Calculated properties

- monoclinic Mo1 Re1 S4 (Cm), uniaxially strained by -2.4% along [010]: PBE+D3(BJ) electronic DOS in a window of about ±0.2 eV centered on the Fermi energy 0.411 states/eV per atom, strain energy per atom 5.517 meV/atom, uniaxial stress (tension positive) -4.513 GPa
- monoclinic C1 O6 Ti2 (C2): revPBE V/N 14.4 Å³ per atom